- free-standing (100) slab of tetragonal (P42/nmc) Hf$_{0.5}$Zr$_{0.5}$O$_{2}$ with 5 cation layers, orientation given in the axes of a 3.6 × 3.6 × 5.2 Å cell, Hf planes alternating with Zr planes, both faces clean: LDA on r²SCAN+rVV10 geometries (remark: not checked against measurements; it may have no barrier to the lower form; only metastable) surface energy (mean of both faces) 1.8 J/m2, energy relative to the bulk monoclinic (P21/c) phase 907.0 meV per cation, magnitude of the difference between its faces' vacuum levels 0.00 eV
- a free-standing (100) film of 8 cation layers cut from tetragonal (P42/nmc) ZrO2, indexed on a 3.6 × 3.6 × 5.2 Å cell, 2×1 cell, bare: r²SCAN+rVV10 (remark: not checked against measurements; it may have no barrier to the lower form; only metastable) surface energy (mean of both faces) 1.9 J/m2, energy relative to the bulk monoclinic (P21/c) phase 622.7 meV per cation, energy above the lowest structure found for this film 100 meV per cation, magnitude of the difference between its faces' vacuum levels 1.34 eV
- free-standing (211) slab of antipolar orthorhombic (Pbca) HfO$_{2}$ with 2 cation layers, indexed with a = 10.0 Å, b = 5.2 Å, c = 5.0 Å, no adsorbates: one-shot HSE06 on r²SCAN+rVV10 orbitals and geometries (remark: not checked against measurements; it may have no barrier to the lower form; only metastable) surface energy (mean of both faces) 1.2 J/m2, energy relative to the bulk monoclinic (P21/c) phase 922.3 meV per cation